Calculated properties

With HSE06, we obtain for LaAl2LuO6 [P3m1] a calculated bandgap of 4.0 eV. Calculations on InRb₂CsBr₄ [P2/m, no. 10] with DSH yield a calculated bandgap of 5.4 eV. Calculations on In₂ScYN₄ [C2/m, no. 12] (+2.4% equibiaxial strain in (001), other strain components zero) with HSE06 yield a calculated bandgap of 2.5 eV. Calculations on SnGe₃SSe₃ [R3m, no. 160] with CAM-B3LYP yield a calculated bandgap of 2.1 eV. With optB88-vdW, we obtain for LaAgTe₂ [R3̄m, no. 166] a calculated bandgap of 1.2 eV. With PBEsol+DMFT, we obtain for PtRhFeV [Pmmm, no. 47] (+1% strain along [001], no Poisson relaxation) a calculated bandgap of 0.0 eV. Calculations on In₂ZnLa₃ [P4/mmm, no. 123] with HSE06 yield a calculated bandgap of 0.0 eV. Calculations on AlIrMo₆ [Pm3̄, no. 200] with PBEsol+DMFT yield a calculated bandgap of 0.0 eV. Calculations on Li₆OTe₂ [Fm3̄m, no. 225] with HSE06 yield a calculated bandgap of 1.9 eV. With DD-r²SCANH, we obtain for In₃Na₃Se₄S₂ [C2/m, no. 12] a calculated bandgap of 2.8 eV. Calculations on NiTa [P4/mmm, no. 123] with HISS yield a calculated bandgap of 0.0 eV. With r²SCAN, we obtain for Mo₅Lu [P4/mmm, no. 123] (-0.5% axial strain in the [100] direction) a calculated bandgap of 0.0 eV.